K2Ca2AsP in P-4m2, #115
functional: DFT-HSE06
calculated smallest direct gap: 2.069 eV

YTiNO2 in I212121
functional: HLE17
hole mass (harmonic mean over directions): 0.994 m_e

Ga2AsSb in Cm, #8, uniaxial [100] strain of +3%
functional: PET-OMat-S (machine-learned potential)
lowest optical phonon at the zone centre (negative if imaginary): 47.02 cm⁻¹

In2BaCl2Br2 in C2/m, #12
functional: r²SCAN+rVV10
remark: without LO-TO splitting
top optical phonon: 172 cm-1